Q: What does transition-state theory on r²SCAN+rVV10 give for bis(cyclopentadienyl)dihydridomolybdenum adsorbed on a full inhibitor layer of bis(dimethylamino)dimethylsilane (bound by SiMe2(NMe2)2 → SiC4H12N* + C2H6N*; 1.3 per nm²) on bare W(110) (1.48 nm² cell) (remark: not checked against measurements; with estimated vibrations)?
A: The Arrhenius E_a for molecular desorption at 250 °C is 0.58 eV, the log10 A (s⁻¹), molecular desorption, 250 °C is 17.0, the log10 of the rate coefficient for molecular desorption in s⁻¹ at 150 °C is 10.1, the log10 of the rate coefficient for molecular desorption in s⁻¹ at 250 °C is 11.5 and the log10 of the rate coefficient for molecular desorption in s⁻¹ at 350 °C is 12.4.

Task: estimate the DFT (PBEsol) result for polar orthorhombic (Pca21) ZrO2 with Al on 3.12% of the cation sites and Ta on 3.12% of the cation sites (fully relaxed, one Zr30AlTaO64 special quasirandom structure (SQS), single-domain, x_1 along the long axis and x_3 along P, with P referenced to fluorite) (remark: not checked against measurements).
Answer: stress-form piezoelectric constant (e33) -1.66 C/m2, stress-form piezoelectric constant (e31) -1.95 C/m2, stress-form piezoelectric constant (e32) -1.92 C/m2, stress-form piezoelectric constant (e15) -0.32 C/m2 and stress-form piezoelectric constant (e24) 0.84 C/m2

Q: What does DFT-LDA give for gadolinium-doped wurtzite GaN (16.7% of cation sites) ((0001) film, biaxial strain ε = 0%, one quasi-random cation arrangement in a Ga40Gd8N48 cell) (remark: the same calculation in r2SCAN+rVV10 missed its lab check)?
A: The ε_∞,⊥ is 6.26 and the ε_zz^∞ (z ∥ c) is 6.36.

Q: What does r²SCAN+rVV10 give for a surface O atom (bonded to Ir, and to B of the adsorbate; 0.8 Å above the adsorbate-free surface's top heavy atom) beside intact adsorbed BCl3 on Ir(111) with a quarter monolayer of O adsorbed at fcc hollows in a (2×2) pattern (surface coverage 0.98 nm⁻²) (remark: partly dissociated, with a bond stretched by over 18%; a bond of the surface opens)?
A: The bonded O–Ir distance is 2.00 Å and the bond length between surface O and adsorbate B is 1.33 Å.

Task: estimate the r²SCAN+rVV10 result for gadolinium-doped HfO2 in the polar Pca2_1 phase, Gd on 12.5% of cation sites with compensating V_O on 3.12% of O sites (stress-free, one SQS (Hf28Gd4O62), homogeneous switching, polar layers become spacers and spacers become polar) (remark: this method missed its lab check; real films switch at far lower fields).
Answer: intrinsic coercive field from the maximum slope of the switching path, forward 9.8 MV/cm and intrinsic coercive field from the maximum slope of the switching path, backward 2.6 MV/cm

Task: estimate the RPBE//rev-vdW-DF2 result for the reaction H2O* + Cl* → HCl* + OH* on Al-terminated Al3Ti(110) (remark: a lower minimum lies just before the saddle).
Answer: E_a relative to separately adsorbed reactants 0.63 eV

Q: What does HSE06 hybrid DFT give for an O2 molecule at an interstitial site in amorphous InGaZnO with an In:Ga:Zn ratio of 10:1:1 (at a site next to a void, relaxing in charge state 0 to triplet O2 with one O–In bond of 2.64 Å and the other O not bonded to any metal) (remark: a learned potential made the glass; not checked against measurements, and a related check on crystals missed; one site in one model; includes a lasting rearrangement of the glass)?
A: The effective electron correlation energy (U) is -0.09 eV.

Task: estimate the HSE06 hybrid DFT result for Sb substituting for Si in β-silicon nitride (charge 0, spin 1/2, about Cs symmetry, nucleus: Si with 4 N at 1.71 to 1.74 Å, 5.89 Å from the atom with the most spin, mean of 2 alike) (remark: this charge is never the stable one; the isotropic part lacks core polarization).
Answer: Si-29 contact hyperfine constant -7.46 MHz and A_dip(²⁹Si) (A∥ = A_iso + 2A_dip) -0.50 MHz

Q: What does PBEsol ΔSCF on HSE06 geometries give for a Sn atom (bonded to 5 O at 1.97 to 2.12 Å; 1.3 Å into the rutile SnO2 from the interface) in a stack of amorphous SiO2 on rutile SnO2(101) (remark: atoms' shifts narrowly missed their lab check; one small model of the interface)?
A: The core-level Sn 3d binding-energy shift (relative to the mean line inside the rutile SnO2) is 0.77 eV, the initial-state part of the Sn 3d shift (relative to the mean line inside the rutile SnO2) is 0.77 eV and the final-state (screening) part of the Sn 3d shift (relative to the mean line inside the rutile SnO2) is 0.00 eV.

Q: What does HSE06 on r²SCAN geometries give for an In atom (neighbours O at 2.12, 2.13, 2.14, 2.17 and 2.20 Å; nearest metal In at 3.23 Å; 3.73 Å from the defect) at an O vacancy (charge +1; the missing O was bonded to 2 Ga and 1 Zn; nearest metals Ga at 1.8 Å, Zn at 2.1 Å, Ga at 2.5 Å, In at 3.4 Å and In at 3.7 Å) in a-InGaZnO4 (low density, 5.24 g/cc) (remark: a learned potential made the glass; this form is never the stable one in HSE06)?
A: The s-like net spin within the atom's PAW radius is 0.002 electrons, the n_p↑ − n_p↓ within the atomic PAW sphere is 0.000 electrons and the d spin density integrated over the atom's PAW sphere is 0.000 electrons.

Q: What does r²SCAN+rVV10 give for non-polar orthorhombic (Pbcn) HfO2 with Al on 6.25% of the cation sites and compensating vacancies on 1.56% of the O sites, with the dopants filling adjacent cation planes in turn, normal to the polar phase's c axis (relaxed lattice, Hf30Al2O63 simulation cell) (remark: not checked against measurements)?
A: The energy above the polar orthorhombic phase (Pca2_1) is 53.8 meV per formula unit.

Task: estimate the r2SCAN meta-GGA result for a Si atom (bonded to 5 O at 1.63 to 1.81 Å; bonded to the added O; 3.8 Å into the amorphous SiO2 from the electrode's outer plane) at interstitial O (2.0 Å into the amorphous SiO2 from the electrode's outer plane) in a stack of junction of amorphous HfO2 and amorphous SiO2 between TiN(001) slabs with its oxygen content raised by 1.7 atoms per square nanometer (remark: one small model of the interface).
Answer: Bader charge on Si in the ground state 3.36 e and number of screening electrons drawn onto the core-hole atom in states within roughly 1 eV of the Fermi energy 0.00

Task: estimate the r2SCAN meta-GGA result for hexagonal gallium nitride (space group #186) (B4 structure, compression ∥ [2-1-10], uniaxial stress state).
Answer: Ga-N bond length (most elongated or least shortened bond) under a compressive strain of 0% 1.949 Å, Ga-N bond length (most elongated or least shortened bond) under a compressive strain of 0.8% 1.947 Å, Ga-N bond length (most elongated or least shortened bond) under a compressive strain of 2% 1.945 Å, Ga-N bond length (most elongated or least shortened bond) under a compressive strain of 4% 1.942 Å, Ga-N bond length (most elongated or least shortened bond) under a compressive strain of 6% 1.939 Å and Ga-N bond length (most elongated or least shortened bond) under a compressive strain of 8% 1.935 Å

Q: What does r2SCAN meta-GGA give for an O vacancy holding one H in amorphous In-Zn oxide (In:Zn = 2:1) (charge -1, with H bonded to In at 1.92 Å, In at 2.02 Å, and 2.67 Å from the nearest O) (remark: a learned potential made the glass; this method's wavenumbers just missed their lab check)?
A: The highest-frequency H vibrational mode (harmonic) is 1244 cm^-1 and the q_Bader(H) is -0.47 e.

Q: What does r2SCAN meta-GGA give for an O atom (bonded to 3 Ga; 2.55 Å from the defect) (the higher in coupling of 2 such) at an O vacancy holding one H (charge -1; as H on metal; the missing O was bonded to 3 Ga; nearest metals Ga at 1.6 Å, Ga at 1.9 Å, Ga at 2.4 Å, Ga at 3.2 Å and Ga at 3.5 Å) in Ga2O3 in the amorphous state (remark: such values missed their lab check; a learned potential made the glass; metals trap two of the electrons, and in HSE06 such forms are almost never as stable as charge +1)?
A: The ¹⁷O C_Q is 6.12 MHz and the quadrupole asymmetry parameter η is 0.21.

Q: What does ωB97X-D3(BJ) give for gaseous TaF5(OMe2) (name: (dimethyl ether)pentafluorotantalum)?
A: The Ta partial atomic charge (Hirshfeld) is 0.88 e, the Hirshfeld q_min(F) is -0.24 e, the most positive Hirshfeld charge on a single F atom is -0.20 e and the Hirshfeld charge on the dimethyl ether ligand is 0.28 e.

Task: estimate the RPA@PBEsol//r²SCAN+rVV10 result for NH3/α-cristobalite SiO2(101) with 4.9 NH2 nm⁻² (molecular adsorption, coverage 0.61 nm⁻²) (remark: not checked against measurements; the surface is metastable, as it has a lower form).
Answer: adsorption energy E_ads (negative = exothermic) -0.31 eV

Task: estimate the optB88-vdW//rev-vdW-DF2 result for CHC on the (111) surface of rhodium precovered with 6.0 CO species per nm² (slab cell with a surface area of 1.01 nm²) (remark: the same calculation in rev-vdW-DF2 missed its lab check on clean surfaces).
Answer: formation energy (reference species: CH4(g), H2(g)) 2.73 eV and E_ads − E_ads(clean surface), positive if weaker 0.16 eV

Q: What does r2SCAN meta-GGA give for an O vacancy in c-indium oxide (energetically preferred configuration in each charge state) (remark: not checked against measurements)?
A: The ΔV_rel (q = +1, E_F = E_V) is 4.5 Å³ and the relaxation volume in charge state +1 with the Fermi level at the conduction band minimum is 9.9 Å³.

Task: estimate the HSE06 on r²SCAN+rVV10 geometries result for a coherent rutile TiO2/GeO2 multilayer with periodic (110) stacking (3 and 1 cation planes in turn, stress-free, space group Pmmm) (remark: not checked against measurements).
Answer: calculated bandgap 3.3 eV

Task: estimate the vdW-DF2 result for dicobalt hexacarbonyl tert-butylacetylene adsorbed on bare TiN(100) (molecular adsorption, coverage 0.56 nm⁻²) (remark: partly dissociated, with a bond stretched by over 18%).
Answer: shortest bond length between an O atom of the adsorbate and an Ti atom of the surface 2.31 Å

Task: estimate the PBEsol at r²SCAN's lattice result for N in an interstitial position in monoclinic hafnium oxide (space group #14) (charge state -1, 3-fold coordinated O site, C1 symmetry) (remark: the structure may be metastable in r2SCAN).
Answer: N–O bond length at the defect 1.494 Å

Q: What does transition-state theory on ωB97M-V//r²SCAN+rVV10 give for butanoic acid adsorbed on amorphous Al2O3 surface with an OH density of 7.2 nm⁻² (in-plane cell area 1.11 nm², pressure of the gas 10 Pa) (remark: not checked against measurements; one patch of a glass that a learned potential made; the slab has a lower form)?
A: The log10(equilibrium coverage) of the molecularly adsorbed species at 250 °C, as a fraction of sites and with reactions neglected is -0.8.

Task: estimate the ωB97M(2)//PBE0-D3(BJ) result for the gas-phase reaction AsH2(NH2) → AsH2 + NH2 (remark: not checked against measurements).
Answer: bond dissociation enthalpy (BDE) at 298 K 275.1 kJ mol⁻¹

Task: estimate the transition-state theory on rev-vdW-DF2//r²SCAN+rVV10 result for the reaction O-H* + Ru(EtCp)2 → O-Ru(EtCp)* + EtCpH (Ru(EtCp)2 = bis(ethylcyclopentadienyl)ruthenium) at a full inhibitor layer of butylphosphonic acid (bound by BuPO3H2 + OH* → PC4H10O3* + H2O; 1.4 per nm²) on amorphous WO3 with 4.1 OH per nm² (a model of tungsten's native oxide) (1.46 nm² cell, gas at 10 Pa) (remark: not checked against measurements; an upper limit; assumes that the by-product leaves freely; from a constrained structure, not a true saddle; its electronic state is in doubt; one patch of a glass that a learned potential made; the final products' energy is unknown; with estimated vibrations).
Answer: log10(r_net / s⁻¹) per site at 150 °C, competing reactions neglected -7.7, log10(r_net / s⁻¹) per site at 250 °C, competing reactions neglected -6.5 and log10(r_net / s⁻¹) per site at 350 °C, competing reactions neglected -5.7

Q: What does scalar-relativistic Hartree-Fock give for a single gas-phase pair of neutral Cl and Bi atoms (lowest-energy electronic solution found, vs. two non-interacting atoms) (remark: not checked against measurements)?
A: The V(r = 0.3 Å) is 8245.1 eV, the V(r = 0.35 Å) is 5580.8 eV, the V(r = 0.4 Å) is 3888.9 eV, the V(r = 0.45 Å) is 2777.1 eV, the V(r = 0.5 Å) is 2033.7 eV and the V(r = 0.6 Å) is 1170.9 eV.

Q: What does LAK on r²SCAN geometries give for silicon (space group Fd-3m) substitutionally doped with bismuth to 7.7×10²⁰ atoms/cm³ (1.56 atomic percent) (periodic dopants in charge state q = 0, undoped lattice parameters from r2SCAN, w/o SOC) (remark: not checked against measurements)?
A: The number of conduction electrons per impurity atom is 1.

Task: estimate the PBE0-D3(BJ)//ωB97X-D3(BJ) result for gaseous Zr(OEt) (name: ethoxozirconium).
Answer: ΔE_elec (quartet − doublet) 0.08 eV

Q: What does LAK give for interstitial H in a heterostructure of amorphous HfO2 between Ti3AlC(001) electrodes (at a depth of 4.0 Å into the electrode from interface 1, 7.2×10¹³ cm⁻²) (remark: one site in one model; not checked against measurements)?
A: The defect formation energy at the electrode Fermi level, referenced to H2 molecules is 0.09 eV.

Q: What does HSE06 hybrid DFT give for interstitial O near the a-HfO2/a-InGaZn4O7 interface (2.8 Å into the amorphous InGaZn4O7 from interface 1, bonded to 1 In + 1 O + 1 Zn at charge +1, bonded to 1 Ga + 3 Zn at charge -2) (remark: one site in one model; its depth differs with its charge)?
A: The total spin magnetic moment (q = -2) is 0.00 μ_B, the shortest bond length of the O atom, to Zn, charge state -2 is 1.926 Å and the IAO partial charge on O (charge state -2) is -1.21 e.

Q: What does rev-vdW-DF2 give for an ordered monolayer of the thiol C4H10S (R-SH → RS* + ½ H2, R = butyl) on Cu(100) (clean surface) (grafting density 3.94 molecules/nm², 1 per simulation cell) (remark: without the metal adatoms that real thiolates bind)?
A: The number of gauche torsions along the tails, N_g is 0 per cell, the ⟨N_bonds⟩ (molecule–surface) is 4 per molecule and the average S–Cu bond length (molecule–surface) is 2.38 Å.

Task: estimate the CCSD(T)//ωB97X-D3(BJ) result for the gas-phase dissociative electron attachment e⁻ + AlMe2Ph → AlMePh + CH3⁻ (remark: not checked against measurements).
Answer: 0 K thermochemical limit for the reaction 3.52 eV